Simulation summary

r2SCAN+rVV10 predicts that a surface Ru atom (bonded to 9 Ru, and to C and Al of the adsorbate; 1.1 Å below the adsorbate-free surface's top heavy atom) beside reacted AlMe3 (split into C2H6Al (on O and Ru) and CH3 (on Ru)) on Ru(0001), with a quarter layer of O in hcp hollows (2×2) (coverage 0.99 per nm²) (remark: other products may be lower) has a shortest Ru–Ru bond of 2.60 Å, an upper end of the Ru–Ru bond-length range of 2.74 Å, a ruthenium–carbon bond distance to the adsorbate of 2.52 Å and a ruthenium–aluminum bond distance to the adsorbate of 2.91 Å.